Simulation summary

## Bi2SeSCl2 [Pmc21]
LDA (VWN) results
remark: doubtful: it includes the strain energy of another functional's geometry
ΔH_mix relative to BiSCl (Pnma) and BiSeCl (Pnma): 6.000 meV/atom